Computed values

film of CoSi (110) on Ca2Ge (011)
functional: r²SCAN+rVV10
shortest interatomic distance across the interface: 2.45 Å
interface dipole: 2.55 eV

film of hexagonal La (0001) on MgO2H2 (0001)
functional: r²SCAN+rVV10
shortest interatomic distance across the interface: 2.53 Å
interface dipole: 3.09 eV

film of ScPd3 (111) on LiCoO2 (0001)
functional: r²SCAN+rVV10
shortest interatomic distance across the interface: 2.16 Å
interface dipole: 3.25 eV

film of Tl (0001) on CuPN2 (100)
functional: r²SCAN+rVV10
shortest interatomic distance across the interface: 2.35 Å
interface dipole: -1.59 eV

P63/m Nb3S4(10-10) on I-42d AgGaS2(101)
functional: r²SCAN+rVV10
shortest interatomic distance across the interface: 2.41 Å
interface dipole: -1.92 eV

Fm-3m HoS(100) on C2/m HgCdO2(11-1)
functional: r²SCAN+rVV10
shortest interatomic distance across the interface: 1.99 Å
interface dipole: -1.86 eV

Fm-3m InTe(100) on Cmc21 BaMgF4(010)
functional: r²SCAN+rVV10
shortest interatomic distance across the interface: 2.84 Å
interface dipole: 0.27 eV

film of TaSi2 (10-10) on SrSe (100)
functional: r²SCAN+rVV10
shortest interatomic distance across the interface: 2.64 Å
interface dipole: 1.18 eV